When Fe6Co2MnNi (space group P4mm) (ordered P4mm structure with 14% unlike-atom pairs) is calculated with MEAM (force field), the configurational energy relative to the ordered P4mm structure containing 0% unlike pairs is 2.348 meV/atom.